* Y3Si2 in R-3: r2SCAN meta-GGA cell volume per atom 25 Å³ per atom
* Ba$_{2}$ZnTeF$_{4}$ in Pmn2$_{1}$, #31: r2SCAN meta-GGA cell volume per atom 22 Å³ per atom